Calculated properties

We ran optB88-vdW//r2SCAN+rVV10 on the reaction N-H* + HfCl4 → N-HfCl3* + HCl at a full inhibitor layer of octylphosphonic acid (bound by OctPO3H2 + NH2* → PC8H18O3* + NH3; 4.3 per nm²), less one molecule per cell, on amorphous Si3N4 with 4.3 NH2 and 4.3 NH per 100 Å² of surface (lateral cell area: 1.16 nm²) (remark: not checked against measurements; its edge-sharing tetrahedra may be unusually reactive; one patch of a glass that a learned potential made; the reference layer relaxed to a lower form; the slab has a lower form) and found that its apparent barrier (transition state vs. separated reactants) is 1.30 eV, its activation barrier relative to the adsorbed state is 1.79 eV, its shift of the transition-state energy by the inhibitor, inhibited less uninhibited surface, each at its best site is 2.52 eV, its reaction energy before product desorption, relative to the separated reactants is 1.25 eV and its energy of the separated products relative to the separated reactants is 1.21 eV.

We ran r2SCAN+rVV10 on the reaction [C4H10O3Si]H* + Hf(NMe2)4 → [C4H10O3Si]Hf(NMe2)3* + HNMe2 (Hf(NMe2)4 = tetrakis(dimethylamido)hafnium) at a full inhibitor layer of butyltrihydroxysilane (bound by Si(nBu)(OH)3 + OH* → SiC4H11O3* + H2O; 4.2 per nm²) on amorphous HfO2 with 6.7 OH per nm² (1.19 nm² cell) (remark: not checked against measurements; one patch of a glass that a learned potential made; the reference layer relaxed to a lower form) and found that its apparent barrier (transition state vs. separated reactants) is -0.53 eV, its activation barrier relative to the adsorbed state is 0.22 eV, its reaction energy before product desorption, relative to the separated reactants is -1.33 eV and its energy of the separated products relative to the separated reactants is -0.98 eV.